Calculated properties

- Ag<sub>2</sub>In<sub>2</sub>S<sub>6</sub>Si [#9]: r2SCAN (remark: signs depend on the cell's orientation) piezoelectric stress coefficient e<sub>11</sub> 0.10 C/m², piezoelectric stress coefficient e<sub>12</sub> -0.05 C/m², piezoelectric stress coefficient e<sub>13</sub> -0.13 C/m², piezoelectric stress coefficient e<sub>15</sub> 0.01 C/m², piezoelectric stress coefficient e<sub>24</sub> 0.12 C/m², piezoelectric stress coefficient e<sub>26</sub> -0.12 C/m²
- Ba2HfTiN4 [P4mm]: r2SCAN (remark: signs depend on the cell's orientation) piezoelectric stress coefficient e<sub>15</sub> 0.01 C/m², piezoelectric stress coefficient e<sub>31</sub> 0.61 C/m², piezoelectric stress coefficient e<sub>33</sub> -0.87 C/m²